crystal & space group & case & method & remark & result \\
\hline
RbK2ReO4 & No. 82 & 5 GPa & DFT (r2SCAN) & - & lowest optical-branch frequency at the BZ center (negative for an imaginary mode) 104.2 cm^-1; mean high-frequency relative permittivity 3.144; mean long-wavelength refractive index 1.773; Δn (n$_{e}$ − n$_{o}$) -0.109 \\
TiSi3O8 & Cmmm & - & DFT (r2SCAN) & without LO-TO splitting & highest phonon wavenumber at q = 0 (without LO–TO splitting) 924 cm^-1 \\
LaO2 & Fm-3m & - & optB88-vdW & - & atomic volume 16 Å^3/atom \\
orthorhombic MgAl$_{2}$O$_{4}$ & Cmcm & - & WC & - & calculated energy band gap 5.2 eV \\
monoclinic Li$_{2}$ZnIn$_{2}$Se$_{4}$S & Cm & - & DFT (LDA) & doubtful: it includes the strain energy of another functional's geometry & formation enthalpy -0.8 eV atom⁻¹ \\
trigonal GaAl$_{2}$N$_{3}$ & P$\bar{3}$m1 & at 8 GPa & DFT (r2SCAN) & - & lattice constant a 2.871 angstrom; c lattice constant 7.040 angstrom; ρ$_{calc}$ 5.475 g/cm³; ⟨d$_{NN}$⟩ 2.019 angstrom; distance from nitrogen to the closest atom in its first coordination shell 2.007 angstrom; maximum first-shell N–neighbour separation r$_{max}$ 2.069 angstrom \\
cubic Pt$_{3}$Al & Pm$\bar{3}$m & -3.6% biaxial strain in the (001) plane & MEAM (force field) & - & atomic volume 14 Å^3/atom \\
tetragonal AgIn$_{2}$AsS$_{2}$ & I$\bar{4}$m2 & - & DFT (LDA) & - & arithmetic mean of the Voigt and Reuss shear moduli 19.10 GPa; polycrystalline Young's modulus (Hill) 52.39 GPa; single-crystal elastic constant C11 104.2 GPa; single-crystal elastic constant C12 41.59 GPa; single-crystal elastic constant C13 59.41 GPa; single-crystal elastic constant C33 81.70 GPa \\
Na5HBr3F & Cm & - & DFT (PBEsol) & - & electron band mass 0.76 m_0 \\
In5GaN6 & P2/m & - & MACE-MPA-0 (machine-learned potential) & without LO-TO splitting & highest phonon wavenumber at q = 0 (without LO–TO splitting) 543 cm^-1 \\
tetragonal Cs$_{2}$Rb$_{2}$OI$_{2}$ & I4/mmm & - & DFT (PBEsol) & - & bulk modulus K 12 GPa \\
rhombohedral Mg$_{5}$Se$_{2}$Te$_{3}$ & R3m & - & DFT (r2SCAN) & - & atomic volume 31 Å^3/atom \\